First-principles data

Calculations on a (001) slab of bct In with r²SCAN yield an E_surf of 0.35 J/m2. Measurements on In (I4/mmm) find a mean surface energy of 0.6 J/m². Calculations on a (112̄0) slab of lithium copper fluoride (Li₃CuF₆) (R3̄, No. 148) with r2SCAN+U+rVV10 yield an E_surf of 0.54 J/m2. Calculations on the (121) surface of Sc2Pt3Si5 (Ibam) with r²SCAN yield an E_surf of 1.24 J/m2. Calculations on the (111) surface of Ca5Sn3O (I4/mcm) with r²SCAN yield an E_surf of 0.70 J/m2. With r²SCAN, we obtain for the (100) surface of ThAs (Fm-3m) an E_surf of 0.86 J/m2. Calculations on a (011) slab of lanthanum copper zinc oxide (La₇Cu₁₆ZnO₃₂) (P1, No. 1) with r²SCAN yield an E_surf of 1.35 J/m2. With r²SCAN, we obtain for the (211) surface of CaZn11 (I41/amd) an E_surf of 1.14 J/m2. With r²SCAN, we obtain for a (102) slab of silver indium iodide (AgIn₂I₃) (Pnma, No. 62) an E_surf of 0.11 J/m2. With r²SCAN, we obtain for a (101) slab of Ni-Ir compound Ni₃Ir₂ (C2/m, No. 12) an E_surf of 2.60 J/m2. Calculations on the (111) surface of CsI3 (Pnma) with r2SCAN+rVV10 yield an E_surf of 0.21 J/m2. With r2SCAN+rVV10, we obtain for a (101̄0) slab of ordered Mg₀.₂Hg₀.₈O (P3m1, No. 156) an E_surf of 0.70 J/m2. With r2SCAN+rVV10, we obtain for a (120) slab of In₂MgGeN₄ (Pmn2₁, No. 31) an E_surf of 1.85 J/m2. With r2SCAN+rVV10, we obtain for a (101) slab of HgAg₂SiTe₄ (I4̄, No. 82) an E_surf of 0.34 J/m2. With r2SCAN+rVV10, we obtain for a (210) slab of GeSi₂Se₆ (Ibam, No. 72) an E_surf of 0.13 J/m2. With r²SCAN, we obtain for a (130) slab of lutetium molybdenum oxide (LuMoO₄) (C2/c, No. 15) an E_surf of 1.12 J/m2. With r²SCAN, we obtain for the (011) surface of In2HfO5 (Pnma) an E_surf of 1.02 J/m2. With r²SCAN, we obtain for a (001) slab of Cr₄Al₃Mg₄BiS₁₆ (P2/m, No. 10) an E_surf of 0.67 J/m2. Calculations on a (221) slab of samarium indium carbide (Sm₃InC) (Pm3̄m, No. 221) with r²SCAN yield an E_surf of 1.28 J/m2. Calculations on a (001) slab of tantalum palladium germanide (Ta₁₈PdGe₁₁) (C2, No. 5) with r²SCAN yield an E_surf of 1.95 J/m2. Calculations on a (130) slab of zirconium thallium sulfide (Zr₃TlS) (Cmcm, No. 63) with r2SCAN+rVV10 yield an E_surf of 1.32 J/m2. With r2SCAN+rVV10, we obtain for the (02-21) surface of YScO2 (R-3m) an E_surf of 1.25 J/m2. With r²SCAN, we obtain for a (001) slab of barium rhodium hafnium oxide (BaRhHf₇O₁₆) (P1, No. 1) (remark: may be polar) an E_surf of 1.31 J/m2. Calculations on a (321) slab of calcium iridium germanide (Ca₃Ir₄Ge₄) (I4̄3m, No. 217) with PBEsol yield an E_surf of 1.42 J/m2. Calculations on a (113) slab of titanium tantalum boride (Ti₂Ta₃B₆) (Amm2, No. 38) with r²SCAN yield an E_surf of 3.30 J/m2.